Calculated properties

r2SCAN+rVV10 predicts that tetragonal (P42/nmc) Hf0.25Zr0.75O2 with Sc on 12.5% of the cation sites and compensating vacancies on 3.12% of the O sites (stress-free, one quasi-random Zr21Hf7Sc4O62 cell) has a mean Born effective charge of Sc of 3.95 e, a mean Born effective charge of Zr of 5.40 e, a mean Born effective charge of Hf of 5.28 e and a mean Born effective charge of O of -2.68 e.